HSEsol predicts that a sheet of TiAsCl (P3m1) (1 layer) (remark: doubtful) has an electron affinity of 4.14 eV.

DFT-PBEsol gives Pd$_{3}$Ni$_{5}$ (Pm, no. 6) a lattice constant a of 4.481 Å, a lattice constant b of 2.614 Å, a lattice constant c of 8.335 Å and a β of the conventional cell of 90.29 °.

DFT-PBE predicts that HfZrTi2O8 (P1) has a volume of 10.9 Å³ per atom.

PBE+D3(BJ) predicts that a neutral Se vacancy (3-fold site) in laitakarite (Bi4Se3) (R-3m) (28-atom cell) has a mean outward shift of the defect site's first shell of neighbours of -0.179 Å and a largest shift of a host atom of 0.183 Å.

PBE+D3 gives a 2D form of 1T-SnSSe (number of layers: 1) (remark: doubtful: it includes the strain energy of another functional's geometry) a formation energy of -0.34 eV per atom.

DFT-PBEsol gives the TaNb$_{2}$WO$_{8}$(010) surface (Cmm2, no. 35) (7.0 Å thick) a density of states within about 0.2 eV of the Fermi level of 0.510 states/eV per atom.

HSE06@PBE predicts that Pb substituting for Al in α-LiAlO2 (R-3m) (under +1% of biaxial strain in the (0001) plane ({111} on the underlying cubic axes), 1 in 13) (remark: doubtful) has a theoretical widest gap near the Fermi level of 3.318 eV.

PET-OMat-S (machine-learned potential) gives the ramsdellite MnO$_{2}$(001) surface (Pnma, no. 62) (6.9 Å thick) (remark: not the ground state) a surface energy of 0.66 J/m².